Simulation summary

Within BEEF-vdW, monoclinic ordered PbS₀.₂₅Se₀.₅Te₀.₂₅ (P2/m) is found to have a ΔEf of -0.54 eV/atom.
Within LAK, cubic ScZrAl₄ (F4̄3m) is found to have a ΔEf of -0.59 eV/atom.
Within optB88-vdW, tetragonal BaAlGaSn₂ (I4̄m2) (remark: doubtful: it includes the strain energy of another functional's geometry) is found to have a ΔEf of -0.31 eV/atom.
Within r²SCAN, tetragonal SrCa₂LaNi (P4/mmm) is found to have a ΔEf of -0.07 eV/atom.
thortveitite-type Y₂Si₂O₇ was studied in GGA-PBEsol, where its ΔEf equals -3.34 eV/atom.
orthorhombic KNaCuAs (Ama2) was studied in r²SCAN+D3(BJ), where its ΔEf equals -0.42 eV/atom.
Within r²SCAN, Sc4Ga3Si5 (Cm) is found to have a ΔEf of -0.46 eV/atom.
cubic NaSrBi (F4̄3m) was studied in TM, where its ΔEf equals -0.66 eV/atom.
Within GGA-PBEsol, tetragonal Sc₃Pd₂Ag (P4/mmm) is found to have a ΔEf of -0.70 eV/atom.
Within rVV10, tetragonal YScHf (I4mm) (remark: doubtful: it includes the strain energy of another functional's geometry) is found to have a ΔEf of 0.11 eV/atom.
triclinic ordered YAl₀.₅In₀.₅Br₄ (P1̄) was studied in rVV10, where its ΔEf equals -1.67 eV/atom.
cubic LuCo₄Au (F4̄3m) was studied in r²SCAN, where its ΔEf equals -0.18 eV/atom.
Within r²SCAN, orthorhombic SrMgIn₄Pd₂ (Immm) is found to have a ΔEf of -0.60 eV/atom.
Within HSE, tetragonal Gd₂AsN (P4/mmm) is found to have a ΔEf of -1.20 eV/atom.
Within r²SCAN, rhombohedral CdPbBr₆ (R3̄) is found to have a ΔEf of -0.80 eV/atom.
rhombohedral LuCuO₂ (R3̄m) was studied in HSE, where its ΔEf equals -2.50 eV/atom.